First-principles data

Crystal	Symmetry	System	Theory	Remark	Result
Nb3CAs	Cmcm	-	DFT-LDA	-	electronic DOS in a window of about ±0.2 eV centered on the Fermi energy 0.561 states/eV per atom
BaAl2NbO6	No. 121	at 2 GPa	revTPSS	-	electronic DOS in a window of about ±0.2 eV centered on the Fermi energy 0.513 states/eV per atom
Ti5WPt4	No. 123	-	AM05	-	electronic DOS in a window of about ±0.2 eV centered on the Fermi energy 1.068 states/eV per atom
Ta4Pt5	No. 139	on the lattice of Ta4Co5	r²SCAN	-	electronic DOS in a window of about ±0.2 eV centered on the Fermi energy 0.727 states/eV per atom
TiNi4Al5	No. 123	-1% biaxial strain in the (001) plane	optB88-vdW	-	electronic DOS in a window of about ±0.2 eV centered on the Fermi energy 0.491 states/eV per atom
WCrFe	No. 74	-	r²SCAN	-	electronic DOS in a window of about ±0.2 eV centered on the Fermi energy 1.081 states/eV per atom
Ta2WB6	No. 166	-2% uniaxial strain along [11-20]	vdW-DF-C09	-	electronic DOS in a window of about ±0.2 eV centered on the Fermi energy 0.347 states/eV per atom
IrNi7	No. 225	-1.5% uniaxial strain along [001]	r²SCAN	-	electronic DOS in a window of about ±0.2 eV centered on the Fermi energy 1.247 states/eV per atom; electron spin polarization in an energy window around E_F -69.11 %; largest local magnetic moment (spin contribution) 0.883 Bohr magnetons
Fe2Ir2Pd3	R3m	-	GGA-PBEsol	-	electronic DOS in a window of about ±0.2 eV centered on the Fermi energy 1.149 states/eV per atom; electron spin polarization in an energy window around E_F 10.92 %; largest local magnetic moment (spin contribution) 2.708 Bohr magnetons
NaInAs	P-1	-	optB88-vdW	-	electronic DOS in a window of about ±0.2 eV centered on the Fermi energy 0.097 states/eV per atom
TaTi2SiC4	P3m1	-	r²SCAN	-	electronic DOS in a window of about ±0.2 eV centered on the Fermi energy 0.333 states/eV per atom
CrCo3S4	No. 215	-1% biaxial strain in the (001) plane	v2-sregTM	doubtful: the average over energy may be far from the value at the Fermi level itself, and can even change the other way	electronic DOS in a window of about ±0.2 eV centered on the Fermi energy 0.875 states/eV per atom
L12 NbCo3	Pm-3m	+1.6% uniaxial strain along [001]	GGA-PBEsol	-	electronic DOS in a window of about ±0.2 eV centered on the Fermi energy 0.959 states/eV per atom; average Fermi velocity 2.662 10⁵ m/s; strain energy 2.563 meV atom⁻¹; axial stress under uniaxial loading (tensile positive) 4.442 GPa
SrMg2Zn2	No. 139	-	HSE	-	electronic DOS in a window of about ±0.2 eV centered on the Fermi energy 0.507 states/eV per atom
LaCo2B2	I4/mmm	-	LAK	-	electronic DOS in a window of about ±0.2 eV centered on the Fermi energy 0.402 states/eV per atom
Ca2In	No. 63	-	GGA-PBEsol	doubtful	electronic DOS in a window of about ±0.2 eV centered on the Fermi energy 0.789 states/eV per atom